Simulation summary

We ran r2SCAN shifted to the HSE06 gap on K4PtO4 in C2/m and found that its calculated onset–gap separation (E_onset − E_gap) is 0.01 eV, its photon energy at which the direct absorption coefficient reaches 10 μm⁻¹ is 1.59 eV, its direct absorption coefficient at 589 nm is 1.9 per μm and its maximum theoretical PV efficiency for a 0.5-micrometer-thick absorber (direct absorption only) is 23.1 %.

When triclinic AsIn3Se4Zn in P1, triclinic is calculated with r2SCAN+rVV10, the bulk modulus B0 is 37 GPa.

We ran r2SCAN+rVV10 on orthorhombic BaBr4Na2 in Cmcm, orthorhombic and found that its energy above the hull (EAH) is 35 meV per atom, its cohesive energy (E_coh) is 3.58 eV atom⁻¹ and its density is 3.96 g/cm^3.

When Cu2PdAlSe4 in I-42m is calculated with DFT-r2SCAN, the mean Bader atomic volume of copper is 14.5 Å^3, the mean Bader atomic volume of palladium is 21.3 Å^3, the mean Bader atomic volume of aluminum is 6.5 Å^3 and the mean Bader atomic volume of selenium is 28.9 Å^3.

When SrAg2P4O12 in P4/nbm is calculated with DFT-r2SCAN, the nearest-neighbour P–O distance is 1.49 Å, the nearest-neighbour Ag–O distance is 2.40 Å and the nearest-neighbour Sr–O distance is 2.59 Å.

We ran DFT-r2SCAN on Ag2RuF8 in C2/m and found that its average QTAIM charge of Ag is 1.11 e, its average QTAIM charge of Ru is 2.51 e and its average QTAIM charge of F is -0.59 e.

When LiSiF5 in C2/c is calculated with DFT-HSE06, the calculated minimum direct energy gap is 10.00 eV and the calculated band gap with SOC is 10.00 eV.

When Pd4Sn in Fdd2 is calculated with DFT-r2SCAN, the formation energy is -0.35 eV atom⁻¹.